F-terminated amorphous HfO₂ (6.7 F nm⁻²), tetrakis(dimethylamido)hafnium adsorbed, 1.19 nm² cell by r2SCAN+rVV10 (remark: one patch of a glass that a learned potential made; the slab has a lower form) => shortest Hf–F distance between the molecule and the surface (Hf in the molecule, F in the surface) 2.25 angstrom, shortest N–Hf distance between the molecule and the surface (N in the molecule, Hf in the surface) 2.38 angstrom, adsorption-induced elongation of the molecule's longest-stretched Hf-N bond 8 %, net Bader charge of the adsorbed molecule 0.20 e